HISS run on Si vacancy near the Si2N2O/Si(001) interface, 7.8 Å into Si from interface 1, 4-fold Si-coordinated site (remark: one site in one model; a nearby site is lower; a lower state of another sort isn't counted; the same calculation in HSE06 missed its lab check) finished: effective electron correlation energy, U_eff, of the defect in charge state +1 = 0.37 eV, effective electron correlation energy, U_eff, of the defect in charge state 0 = 0.55 eV, effective electron correlation energy, U_eff, of the defect in charge state -1 = 0.43 eV